single nickel adatom at a close-packed step of Al(100) by DFT (PBEsol) (remark: the same calculation in r2SCAN+rVV10 missed its lab check on barriers; the adatom is metastable, as it's lower once it enters or rearranges the surface; it may sink or react before it hops) => upper-terrace diffusion barrier (hopping) 1.804 eV, activation energy for adatom hopping along the foot of the step 0.886 eV, interlayer hopping barrier Ea, upper step edge → lower terrace 0.741 eV, Schwoebel barrier for hopping over the step edge (descent saddle less terrace saddle) -0.998 eV, activation energy for step descent via the exchange mechanism, starting at the upper edge 0.478 eV, Ehrlich–Schwoebel barrier for exchange (step-descent saddle energy minus terrace saddle energy) -1.261 eV
thermal ALD of RuAl on Al/Ru-terminated RuAl(110) from Ru(acac)3, then Al(CH3CH(CH2)CH3)3, doses: 10 Pa for 2 s then 100 Pa for 10 s, with 5 s purges, acac: acetylacetonate by a mean-field microkinetic model on r2SCAN+rVV10//rev-vdW-DF2 (worse than guessing on published processes) (remark: this model missed its lab check; the precursor already loosens a ligand as it lands; the model has no sink for the precursor's carbon, so any that stays limits growth; the slab's lower magnetic state isn't used; no growth of RuAl, with solid C favoured; that may be false, as this functional puts deposition too far uphill) => net areal density of Al atoms added per cycle at 100 °C 0.00 atoms/nm², net areal density of Ru atoms added per cycle at 100 °C 0.00 atoms/nm², net areal density of Al atoms added per cycle at 400 °C 0.00 atoms/nm², net areal density of Ru atoms added per cycle at 400 °C 0.00 atoms/nm²
Sn segregated at the Σ9 (221)[1-10] symmetric tilt grain boundary in fcc Rh, substituting for Rh 3.6 Å from the boundary plane, one solute atom per 0.87 nm² by r2SCAN meta-GGA (remark: this method missed its lab check) => solute segregation energy, referenced to a substitutional site in bulk Rh (negative values favour segregation) -0.14 eV
gaseous [LiBr]2, name: lithium bromide dimer by G0W0@ωB97X-D3(BJ)//ωB97X-D3(BJ) (remark: not checked against measurements) => ionisation energy of occupied level 2, counted from the highest, degenerate levels grouped 10.4 eV, ionisation energy of occupied level 3, counted from the highest, degenerate levels grouped 10.5 eV, ionisation energy of occupied level 4, counted from the highest, degenerate levels grouped 10.7 eV, ionisation energy of occupied level 5, counted from the highest, degenerate levels grouped 11.5 eV, ionisation energy of occupied level 6, counted from the highest, degenerate levels grouped 22.8 eV